Calculated properties

HSE06 run on V_O–2H complex near the o-Hf₀.₅Zr₀.₅O₂(100)/a-SiO₂ interface, d = 3.0 Å from interface 1, in the o-Hf₀.₅Zr₀.₅O₂ region (remark: one site in one model; shallow levels aren't counted; the passivant doesn't stay bonded at the defect; a nearby site is lower; a lower state of another sort isn't counted; its depth differs with its charge) finished: lowest-formation-energy charge state at the VBM of orthorhombic Hf₀.₅Zr₀.₅O₂ = 4 e, stable charge state with the Fermi level at the CBM of orthorhombic Hf₀.₅Zr₀.₅O₂ = -2 e